{"compound": "Cu3V4Sc2C3", "space_group": "C2/c", "method": "r²SCAN", "mean Bader charge (Sc) [e]": 1.63, "mean Bader charge (V) [e]": 1.21, "mean Bader charge (Cu) [e]": -0.86, "mean Bader charge (C) [e]": -1.84}
{"compound": "MoP4O13", "space_group": "P212121", "method": "r²SCAN", "mean Bader charge (Mo) [e]": 2.99, "mean Bader charge (P) [e]": 3.86, "mean Bader charge (O) [e]": -1.42}
{"compound": "C14H26CuO20S2", "space_group": "P-1", "method": "r2SCAN+rVV10", "mean Bader charge (Cu) [e]": 1.32, "mean Bader charge (H) [e]": 0.52, "mean Bader charge (C) [e]": 0.30, "mean Bader charge (O) [e]": -1.28, "mean Bader charge (S) [e]": 3.35}
{"compound": "Zr2TeSe2", "space_group": "C2/c", "method": "r²SCAN", "mean Bader charge (Zr) [e]": 1.75, "mean Bader charge (Te) [e]": -1.03, "mean Bader charge (Se) [e]": -1.24}
{"compound": "Au4MgSc2Y", "space_group": "R-3m", "method": "r²SCAN", "mean Bader charge (Y) [e]": 1.78, "mean Bader charge (Sc) [e]": 1.64, "mean Bader charge (Mg) [e]": 1.60, "mean Bader charge (Au) [e]": -1.66}
{"compound": "TlRa2Ca3Cu4O11", "space_group": "Pmm2", "method": "r²SCAN", "mean Bader charge (Tl) [e]": 1.40, "mean Bader charge (Ra) [e]": 1.60, "mean Bader charge (Ca) [e]": 1.58, "mean Bader charge (Cu) [e]": 1.06, "mean Bader charge (O) [e]": -1.24}
{"compound": "SrY2Ir9", "space_group": "R-3m", "method": "r²SCAN", "mean Bader charge (Sr) [e]": 1.37, "mean Bader charge (Y) [e]": 1.79, "mean Bader charge (Ir) [e]": -0.55}
{"compound": "Rb2SeO3", "space_group": "P321", "method": "r²SCAN", "mean Bader charge (Rb) [e]": 0.87, "mean Bader charge (Se) [e]": 1.93, "mean Bader charge (O) [e]": -1.22}